Computed values

When rock salt rubidium bromide is calculated with PBE+D3, the lattice constant a is 6.886 Å. Measurements on it find a = 6.85 Å.